First-principles data

Crystal	Space group	System	Method	Remark	Result	observed
HgCd5S2Te4	P3m1	-	LDA	-	cell volume per atom 30 Å^3/atom	-
MnFe2Si	Fm-3m	+1.5% biaxial strain in the (001) plane	LDA+SOC	-	total magnetic moment per atom 0.7 μB per atom	unstrained MnFe2Si (L2_1, Fm-3m): saturation moment per atom 0.6 μB (5 K, bulk, prepared at 900 C)
beta-SnSe	-	-	r2SCAN+rVV10	-	lattice parameter a 4.248 angstrom; cell length b 11.80 angstrom; lattice parameter c 4.226 angstrom; mass density 6.198 g cm⁻³; avg. NN distance r_NN 2.703 angstrom; shortest Se–neighbor distance in the first coordination shell 2.703 angstrom	SnSe (Pnma): density 6.18 g/cm³ (theoretical (fully dense) density)
InPdSr	P-62m	-	HSE06	without LO-TO splitting	top zone-centre optical mode 142 cm^-1	-
In3Al2B3P8	P222	+1% biaxial strain in the (010) plane	r2SCAN	-	orientationally averaged effective hole mass (harmonic average) 0.263 m_e; E_strained − E_unstrained 1.832 meV/atom; mean in-plane stress (negative in compression) 1.623 GPa	-
Hf2S	P6_3/mmc	applied [0001]–[11-20] shear of +0.75%	PET-OMat-S (machine-learned potential)	-	E_strained − E_unstrained 0.358 meV/atom; shear stress 0.726 GPa	-
rock-salt YSe	Fm-3m	-	r2SCAN+SOC	-	theoretical E_gap 0.0 eV	band gap 0 eV (a metal, no gap)
VNa2S2F	C2/m	at 4 GPa	PBEsol	-	lattice parameter a 5.735 angstrom; cell length b 3.290 angstrom; lattice parameter c 9.202 angstrom; mass density 3.443 g cm⁻³; avg. NN distance r_NN 2.326 angstrom; shortest F–neighbor distance in the first coordination shell 2.291 angstrom	-
SnPb2SrTe3S	Pm	+2% [100] uniaxial strain	LAK	-	orientationally averaged effective hole mass (harmonic average) 0.155 m_e	-
Sc4P3S	Cmmm	-	r2SCAN+D3(BJ)-ATM	-	cell volume per atom 18 Å^3/atom	-
beta-V2Mn2O7	-	-2.4% biaxial (001) strain at constant perpendicular cell length	PET-OMat-S (machine-learned potential)	-	frequency of the lowest Γ-point optical mode (negative values denote imaginary frequencies) 91.88 cm^-1	-
Ag3Ti2	I4/mmm	at 5 GPa	PBEsol+DMFT	-	highest long-lived on-site d-electron moment in the paramagnetic (PM) phase 0.601 Bohr magnetons; largest instantaneous d-shell moment m_inst 1.774 Bohr magnetons; quasiparticle mass renormalisation 1.565	-
Cu2NiEu	R3m	-	PBEsol	-	mass density 8.146 g cm⁻³; avg. NN distance r_NN 2.488 angstrom; lattice parameter a 4.084 angstrom; lattice parameter c 14.30 angstrom; ⟨d_NN⟩ (Eu site, 2-fold coordination) 2.789 angstrom	-
MgCdY6Zn4	P4/mmm	-	MACE-MPA-0 (machine-learned potential)	-	frequency of the lowest Γ-point optical mode (negative values denote imaginary frequencies) 39.40 cm^-1	-
Ni3TaGe2	P6_3/mmc	-	PET-OMat-S (machine-learned potential)	-	compression modulus 184 GPa	-
Nb2Co4AlGa	I-4m2	-	r2SCAN	doubtful: a missing or small moment may come from starting with too little spin, or none	ΔE relative to the P4/mmm ordered structure (100% unlike pairs) 253.8 meV/atom	-
Zn8HgBeSe6Te4	C2	-	HSE06	-	theoretical min. direct gap 1.863 eV	-
LaC2	Fm-3m	-	MACE-MPA-0 (machine-learned potential)	-	ΔE_f 1.7 eV atom⁻¹	LaC2 (I4/mmm): formation enthalpy -17 kcal/mol (298 K)
Ga2ZnAg	Cmcm	-	r2SCAN	-	mean density of states in a window of roughly ±0.2 eV centred on E_F 0.277 states/eV per atom	-
AlGaIn2S4	I-4	-	r2SCAN	-	ΔE_f -0.7 eV atom⁻¹	-
Sn4Se3Te	-	sheet, +0.75% biaxial strain in its plane	SCAN+rVV10	doubtful	average electron effective mass 0.17 m_e	-
Rb2ZnSnTe4	I-42m	-	PBEsol+U	-	orientationally averaged effective hole mass (harmonic average) 0.677 m_e	-
In2Bi2La2O	I4/mmm	-	HISS	-	mean density of states in a window of roughly ±0.2 eV centred on E_F 0.469 states/eV per atom	-
Sn3P4	P-43m	biaxial ε_∥ = -0.8%, (111) plane	PBEsol	-	orientationally averaged effective hole mass (harmonic average) 0.358 m_e; median optical transition energy 2.986 eV; E_strained − E_unstrained 1.222 meV/atom; mean in-plane stress (negative in compression) -0.887 GPa	-
Mg5CdSSe5	P3m1	-	PBEsol	-	theoretical E_gap 2.1 eV	-
Mo10Si6C	P-31m	-	PBEsol	-	cell volume per atom 14 Å^3/atom	-
ZrLi3NaSe2S2	Cmm2	-	r2SCAN	-	median optical transition energy 6.141 eV	-
ZrVS2Se2	P-3m1	-1% biaxial strain in the (0001) plane	rev-vdW-DF2	-	cell volume per atom 21 Å^3/atom	-
WB	I4_1/amd	lattice fixed to that of MnB	r2SCAN+rVV10	-	mean density of states in a window of roughly ±0.2 eV centred on E_F 0.216 states/eV per atom	-
CH4N2O	Pnma	at 6 GPa	HSE06+D3	-	lattice parameter a 6.499 angstrom; lattice parameter c 4.561 angstrom; mass density 1.895 g cm⁻³; avg. NN distance r_NN 1.074 angstrom; shortest C–neighbor distance in the first coordination shell 1.262 angstrom; first-shell C bond distance (max.) 1.335 angstrom	-
Rb2Au6SnSi	R3m	-	LAK	-	median optical transition energy 1.614 eV	-
hexagonal TiZnO3	-	biaxial ε_∥ = +3%, (0001) plane	MACE-MPA-0 (machine-learned potential)	-	cell volume per atom 11 Å^3/atom	-